YMg2Pt2 (#36); r2SCAN meta-GGA; resistivity–mean free path product along the worst axis 21.2 ×10⁻¹⁶ Ω m²
copper tungsten selenide (Cu2WSe4) (#111); HSE06 hybrid DFT; calculated band gap 1.6 eV
RaPbSe2 (#25); r²SCAN shifted to the HSE06 gap + SOC; calculated absorption edge offset above Eg 0.14 eV; photon energy at which the direct absorption coefficient reaches 10 μm⁻¹ 1.84 eV; absorption coefficient at 589 nm from direct transitions 21 per μm; ideal solar cell efficiency η (thickness L = 0.5 μm, direct absorption) 27.4 %
Ce5Cm3N8 (#166); r2SCAN meta-GGA; Ce–N nearest-neighbor distance 2.52 angstrom; Cm–N nearest-neighbor distance 2.54 angstrom